1. InP (indium(III) phosphide), neutral P on the In site, supercell of 32 atoms, under indium-rich conditions: PET-OMat-S+D3(BJ) (machine-learned potential) ΔEf 2.35 eV
2. CuH₂AsO₄ in Pna2₁, neutral missing H atom (site 2 of 2), 32-atom host supercell, chemical potentials taken from the elemental phases: r2SCAN+D4 (remark: doubtful: it includes the strain energy of another functional's geometry) ΔEf 0.43 eV
3. KNaSb₂O₆ in R3, neutral K self-interstitial, 30-atom host supercell, chemical potentials taken from the elemental phases: PET-OMat-S (machine-learned potential) ΔEf -0.50 eV
4. Ti₃CN₂ in P3̄m1, neutral missing Ti atom (site 1 of 3), 48-atom host supercell, chemical potentials taken from the elemental phases: SevenNet-0 (machine-learned potential) ΔEf 4.21 eV
5. W₄MoS₅Se₅ in Cm, neutral S on the Se site (site 4 of 5), 30-atom host supercell, chemical potentials taken from the elemental phases: SCAN (remark: doubtful: it includes the strain energy of another functional's geometry) ΔEf -0.56 eV
6. GaAl3Sb2As2 in Amm2, neutral Sb-on-Al antisite (site 2 of 2), 32-atom cell, from the pure elements: PET-OMat-S (machine-learned potential) ΔEf 1.75 eV
7. TaWSSe3 in P3m1, neutral Ta vacancy, 24-atom cell, from the pure elements: r2SCAN (remark: doubtful: it includes the strain energy of another functional's geometry) ΔEf 4.49 eV
8. stannite-type Cu₂CoSiS₄, neutral missing Si atom, 32-atom host supercell, chemical potentials taken from the elemental phases: TPSS (remark: not the ground state; doubtful: it includes the strain energy of another functional's geometry) ΔEf 3.15 eV
9. MgZnO2 in P-4m2, neutral O interstitial, 32-atom cell, from the pure elements: PBE ΔEf 1.39 eV
10. TiNbCN in P4/mmm, neutral missing Ti atom, 32-atom host supercell, chemical potentials taken from the elemental phases: PET-OMat-S (machine-learned potential) ΔEf 3.53 eV
11. CaMnSi in P4/nmm, neutral Ca vacancy, 24-atom cell, from the pure elements: vdW-DF2 (remark: doubtful: it includes the strain energy of another functional's geometry) ΔEf 1.77 eV
12. Sc₄In₂AlN₇ in R3m, neutral missing In atom (site 2 of 2), 42-atom host supercell, chemical potentials taken from the elemental phases: PBE ΔEf 3.93 eV